{"formula": "La3Al2", "sg": "Immm", "xc": "r²SCAN", "magnetic moment [μB/atom]": 0.00}
{"formula": "Bi5O7(NO3)", "sg": "P21/c", "xc": "r²SCAN", "magnetic moment [μB/atom]": 0.00}
{"formula": "FeCo4Al3", "sg": "Im-3m", "xc": "r²SCAN", "magnetic moment [μB/atom]": 0.62}
{"formula": "Ta5Mo4Fe", "sg": "R-3m", "xc": "r²SCAN", "magnetic moment [μB/atom]": 0.00}
{"formula": "YInSe2", "sg": "R-3m", "xc": "r2SCAN+rVV10", "magnetic moment [μB/atom]": 0.00}
{"formula": "RaAg2GeS4", "sg": "I-42m", "xc": "r2SCAN+rVV10", "magnetic moment [μB/atom]": 0.00}
{"formula": "Mg2NiIn8", "sg": "P4/mmm", "xc": "r²SCAN", "magnetic moment [μB/atom]": 0.00}
{"formula": "Tl12As", "sg": "Im-3", "xc": "r²SCAN", "magnetic moment [μB/atom]": 0.00}
{"formula": "InZr2Te4", "sg": "C2/m", "xc": "r²SCAN", "magnetic moment [μB/atom]": 0.00}
{"formula": "ordered Mg0.8Zn0.2O", "sg": "C2/m", "xc": "HSE06", "magnetic moment [μB/atom]": 0.00}
{"formula": "MgTiIn2", "sg": "P4/mmm", "xc": "r2SCAN+rVV10", "magnetic moment [μB/atom]": 0.00}
{"formula": "LiBeN", "sg": "P21/c", "xc": "r²SCAN", "magnetic moment [μB/atom]": 0.00}